With DFT (r2SCAN), we obtain for a random alloy of La3Ir0.625Ta0.375O7 (Cmcm) a mean nearest neighbour distances (Ir–O) of 1.98 Å and a mean nearest neighbour distances (Ta–O) of 2.00 Å. Calculations on a random alloy of Ir0.25Ru0.75O2 (P42/mnm) with DFT (r2SCAN) yield a mean nearest neighbour distances (Ru–O) of 1.97 Å and a mean nearest neighbour distances (Ir–O) of 1.98 Å. Calculations on a random alloy of CdTe0.625Se0.375 (P63mc) with r²SCAN+rVV10 yield a mean nearest neighbour distances (Cd–Se) of 2.67 Å and a mean nearest neighbour distances (Cd–Te) of 2.81 Å. With DFT (r2SCAN), we obtain for a random alloy of InV0.5P0.5O4 (Cmcm) a mean nearest neighbour distances (V–O) of 1.71 Å and a mean nearest neighbour distances (P–O) of 1.55 Å.